Compound	Space group	System	Functional	Remark	Result
a shorted capacitor of polar (Pca21) Hf0.5Zr0.5O2 (001) between Ta-ended TaN(111) electrodes	-	8 cation planes thick, ordered alloy, rock-salt TaN strained to fit the film, abrupt single-domain model, polarization counted from cubic fluorite, with 1/2 H added for each outermost cation at its top interface, polarized toward the top interface	TASK on r2SCAN+rVV10 geometries	the same calculation in HSE06 missed its lab check; an electrode reconstructed	electron barrier (interface that the polarization points away from) 1.30 eV; electron barrier (interface that the polarization points toward) 1.07 eV; hole barrier (interface that the polarization points away from) 4.06 eV; hole barrier (interface that the polarization points toward) 4.30 eV
Al$_{7}$BN$_{8}$	Cm	Ta interstitial defect (Ta$_{i}$), an ordered alloy	r2SCAN with HSE06 band edges	a lower state may be missing; spin-orbit coupling matters here, and is left out; less sure for a partly filled d or f shell; a charge may not be stable; the carriers may be the host's own; the host's gap may be too narrow	transition level above valence band (-1/-2) 5.07 eV; transition level below conduction band (-1/-2) 0.01 eV
amorphous indium gallium oxide (1:1 In:Ga) with one O replaced by F	-	at an O site originally bonded to Ga at 1.83 Å, In at 2.09 Å, In at 2.10 Å	HISS	a learned potential made the glass; not checked against measurements; one site in one model; one of its charges may have a lower form; the ion has left its site, so it's more like an interstitial near a neutral vacancy; includes a lasting rearrangement of the glass	transition level below conduction band (+1/-1) -0.59 eV
regular Si-O bond near the Al$_{2}$O$_{3}$/4H-SiC(0001) interface	-	0.0 Å into the amorphous Al2O3 from interface 1, the Si face, (0001), of 4H-SiC against Al2O3, total charge 0, reaction: Si-O + H2 → Si-H + H-O	HSE06	one path at one site in one model; not checked against measurements	forward barrier 2.31 eV; reverse barrier 1.15 eV; reaction energy (final less initial state) 1.17 eV
1.5×10²¹ cm⁻³ Tl-doped Si$_{3}$Ge (P-4m2 host, Ge-site dopant fraction 12.5%)	-	ordered alloy, periodic array of neutral dopants, at the undoped r2SCAN lattice, no spin-orbit coupling	LAK on r2SCAN geometries	not checked against measurements	shift on doping of the lowest level into which the valence band edge splits -0.780 eV; spectral weight of the lowest level into which the valence band edge splits 18 %; shift on doping of the second-lowest level into which the valence band edge splits 0.381 eV; spectral weight of the second-lowest level into which the valence band edge splits 79 %
low-density amorphous InGaZnO$_{4}$ (5.53 g/cm³)	-	O atom (neighbours In at 2.05 Å (which has 5 O), In at 2.05 Å (4 O), In at 2.19 Å (6 O); 3.08 Å from the defect) at an O vacancy with one H 2.4 Å away (charge 0; as H on metal; the missing O was bonded to 2 In and 1 Zn; the metals nearest to the vacant site are In at 1.9 Å, In at 2.3 Å, Zn at 2.4 Å, In at 3.2 Å and Zn at 3.3 Å)	LAK on r2SCAN geometries	a learned potential made the glass; this form is never the stable one in HSE06	net s spin on the atom (in its PAW sphere) 0.004 electrons; net p spin on the atom (in its PAW sphere) 0.084 electrons
O interstitial near the Ge(001) interface with HfO$_{2}$	-	0.5 Å into the Ge from interface 1, the upper (001) face of Ge against HfO2, bonded to 2 Ge at charge +2, bonded to 1 Ge + 1 Hf at charge -2, Fermi level at the VBM of Ge, against O2 molecules	r²SCAN	one site in one model; includes a wider rearrangement of the stack; not checked against measurements	formation energy (charge +2) -2.96 eV
amorphous In-Zn oxide (In:Zn = 1:3)	-	O atom (of a hydroxyl; neighbours Zn at 2.04 Å (which has 4 O), Zn at 2.05 Å (4 O), In at 2.21 Å (6 O); H at 1.005 Å; 1.01 Å from the defect) at interstitial H (charge +1; as a hydroxyl; nearest metals Zn at 2.3 Å, Zn at 2.4 Å, In at 2.7 Å, Zn at 2.9 Å and Zn at 3.2 Å), 1 eV broadening, energy scale calibrated to ZnO's measured peak	LAK with a full core hole on r2SCAN geometries	such values missed their lab check; a learned potential made the glass; includes a lasting rearrangement of the glass	onset of the O K-edge absorption (where the cross-section reaches 0.25 Mb) 533.44 eV; centroid of the O K-edge absorption (over 528 to 548 eV) 539.69 eV; peak energy of the O K-edge absorption (1st of 3 peaks) 537.6 eV; peak energy of the O K-edge absorption (2nd of 3 peaks) 540.1 eV; peak energy of the O K-edge absorption (3rd of 3 peaks) 547.3 eV
cluster of 4 Zn atoms on adsorbate-free Si(100) in the p(2×2) buckled-dimer reconstruction	-	lowest form found, unreacted with the surface	r2SCAN+rVV10	this method missed its lab check; may include a change of the surface itself	energy to detach one atom as an isolated adatom 0.32 eV
S-adsorbed NiSi(010) (7.1 atoms/nm² on the bare surface, Pnma setting with b shortest)	-	removal of one surface atom as SiS(g), 1.13 nm² cell	r2SCAN+rVV10	not checked against measurements; a rebuilt layer, which a real surface needn't reach; an upper bound; the starting surface has a lower form	removal energy (at the easiest site found, with any ligands taken from the surface) 4.03 eV
amorphous phase of Sc$_{2}$O$_{3}$	-	reaction Sc-O + HF → Sc-F + H-O of one molecule with one Sc-O bond, at one 2.03 Å bond picked as typical, with the attacked Sc bonded to 6 O, and the leaving O to 4 Sc at angles of 92°, 98° and 119° to the bond	PBE0-D3(BJ) on r2SCAN+rVV10 geometries	a learned potential made the glass; the molecule falls apart with no barrier; the attacked bond doesn't fully break	calculated gap of the cell at Γ (in the product) 5.99 eV
aqueous Si-Ge scission with HF$_{2}$⁻ as the etching species (Si(SiH$_{3}$)$_{2}$(OH)-GeH$_{3}$ cluster for SiGe)	-	3 further explicit waters, etchant at 1 mol/L, associative path	B3LYP-D4/C-PCM	this method missed its lab check; ωB97M-V's barriers for Ge and SiGe are far above those from measured etch rates	Gibbs energy rise at 25 °C (between the two points that set ωB97M-V's barrier) 61.5 kJ/mol
pristine tungsten (110) substrate	-	Pt atom (bonded to 4 C, and to 4 W of the surface) of intact adsorbed Pt(MeCp)Me3, coverage 0.88 per nm²	r2SCAN+rVV10	partly dissociated, with a bond stretched by over 18%; at best metastable, as a reacted form is lower	shortest bond length Pt-C 2.10 Å; longest bond length Pt-C 2.21 Å; shortest bond length Pt-W (to the surface) 2.60 Å; longest bond length Pt-W (to the surface) 3.10 Å; height above the adsorbate-free surface's top heavy atom 2.2 Å
a-InGaO (In:Ga = 1:2)	-	Ga atom (bonded to 4 O; 2.91 Å from the defect) at an O vacancy holding one H (charge -1; as H on metal; the missing O was bonded to 3 Ga; nearest metals Ga at 1.9 Å, Ga at 2.2 Å, Ga at 2.5 Å, Ga at 2.5 Å and Ga at 2.9 Å)	r²SCAN	not checked against measurements; a learned potential made the glass; metals trap two of the electrons, and in HSE06 such forms are almost never as stable as charge +1; includes a lasting rearrangement of the glass; without the cell's charged background, about 0.2 eV higher per unit of positive charge; with the core hole its sign may differ	initial-state Ga 1s binding-energy shift (relative to its element's mean in the defect-free film) -0.28 eV; initial-state Ga 1s binding-energy shift (relative to the same atom without the defect) 0.07 eV
hydroxyl-terminated α-Al$_{2}$O$_{3}$(0001) at a bridging OH coverage of 15.3 nm⁻²	-	Cl atom (in Cl2Ti; bonded to Ti; accepting an H bond from O; one of 2 alike) of the adsorbed product of the step O-H* + O-TiCl3* → (O)2TiCl2* + HCl (earlier: TiCl4 binds at O-H and loses Cl as HCl), coverage 0.73 per nm²	PBEsol ΔSCF on r2SCAN+rVV10 geometries	not checked against measurements; the product may have lower forms	core-level Cl 2p3/2 binding-energy shift (relative to Cl bonded to Ti in gaseous TiCl4) -3.67 eV
bilayer of BiTeCl (Te-Bi-Cl from the bottom) on BiTeCl (Cl-Bi-Te from the bottom) sliding from AcB CbA to AcB AcB stacking	-	sites lettered from the bottom, anions in capitals	LDA	not checked against measurements	lattice constant (fixed at the lone layer's) 4.183 Å; sliding barrier (out of AcB AcB stacking) 45.11 meV per unit cell; sliding barrier per area (out of AcB AcB stacking) 2.977 meV/Å²; sliding barrier (out of AcB CbA stacking) 14.78 meV per unit cell; peak interlayer shear stress (out of AcB AcB stacking) 600 MPa
pristine cobalt (0001) substrate	-	surface Co atom (bonded to 9 Co, and to Ta of the adsorbate; 0.1 Å below the adsorbate-free surface's top heavy atom) beside intact adsorbed TaCl5, coverage 1.19 per nm²	r2SCAN ΔSCF on r2SCAN+rVV10 geometries	its lab check passed, but had no case like this; its calibration, in a metal, may not carry over; about the mean of a spin-split line	core-level Co 2p3/2 binding energy (from the Fermi level, calibrated to one measured line) 778.49 eV
SiH$_{3}$(NiPr$_{2}$) on the hydroxylated (111) surface of cubic bixbyite In$_{2}$O$_{3}$, 3.4 bridging OH nm⁻²	-	coverage 0.56 per nm², intact	ωB97M-V//r2SCAN+rVV10	not checked against measurements; at best metastable, as a reacted form is lower in r2SCAN+rVV10; a bond of the surface opens	adsorption energy (negative if bound) -0.99 eV
Al$_{4}$Sb$_{3}$As	P$\bar{4}$3m	substitutional N on the Sb site (NSb), an ordered alloy, with the pure elements as reservoirs	rev-vdW-DF2 with HSE06 band edges	not checked against measurements	formation energy with Fermi level in mid gap -0.48 eV; most stable charge with Fermi level in mid gap 0.00 e
transition state for N diffusion into Si-terminated NiSi$_{2}$(111)	-	the most weakly bound atom of an adsorbed layer of 5.9 N atoms/nm² (3 per cell), with the others left on the surface, between its most stable site on the surface and that up to 2.58 Å deep	rev-vdW-DF2	the layer reconstructs the surface, and other reconstructions may be lower; a whole plane shifted sideways, so it may depend on the slab's size; the saddle leads to a state with a displaced host atom	height of N above the clean surface's top atoms -0.26 Å; distance from N to the nearest Si 1.78 Å; distance from N to the nearest Ni 1.93 Å; distance from N to the nearest other N of the layer 2.96 Å; Bader charge of N -1.91 e
Ta impurity at the coincidence interface of (110)-oriented Mo and (0001)-oriented Ti	-	one solute atom per 1.05 nm², matched at 15:14 surface cells, rotated by 0.4°, Ti strained by 1.4% and -0.6%	PBEsol	the same calculation in r2SCAN missed its lab check; an idealized interface, with no sites tried inside the Ti; the partner has distorted	Rice-Wang change in the work of separation per solute atom (negative if embrittling) (solute on the Ti fracture surface) 2.41 eV
Ge	Fd-3m	interstitial Ge at the perfect screw dislocation, Burgers vector 1/2⟨110⟩, line along ⟨110⟩, core structure: glide set, reconstructed with a double period, one defect per 16.1 Å of line	HSE06 on r2SCAN geometries	the same calculation in r2SCAN missed its lab check in Si; an electronic state is unsure; the clean core has a lower form	binding energy to the dislocation (positive if they attract, charge 0) 2.49 eV
alpha-quartz SiO2	P3221	P on Si's site next to S on O's site, in its lowest form at each charge	HSE06	the pair may not be bound; the supercell may bias an open shell's anisotropy; not checked against measurements	slope of the formation energy with tensile biaxial strain in the (001) plane (charge +2, Fermi level at the valence band top) 19 meV/%; slope of the formation energy with tensile strain under uniaxial stress along [100] (charge +2, Fermi level at the valence band top, minimum over orientations) -16 meV/%; slope of the formation energy with tensile strain under uniaxial stress along [100] (charge +2, Fermi level at the valence band top, maximum over orientations) 37 meV/%
amorphous In-Ga-Zn oxide (In:Ga:Zn = 1:3:2)	-	Ga atom (bonded to 4 O; to 5 O without the defect; 2.97 Å from the defect) at interstitial H (charge -1; as H on metal; nearest metals Zn at 1.7 Å, Zn at 1.7 Å, Ga at 2.6 Å, Ga at 3.0 Å and Zn at 3.6 Å)	r²SCAN	such values missed their lab check; a learned potential made the glass; usually not the lowest form at this charge	quadrupole coupling C_Q of ⁷¹Ga -20.1 MHz; field-gradient asymmetry η 0.87